Simulation summary

A two-dimensional crystal of HfSSe (space group P3m1, #156) (1-layer) was studied in PBE+D3(BJ), where its orientationally averaged effective hole mass (harmonic average) equals 0.205 m_e.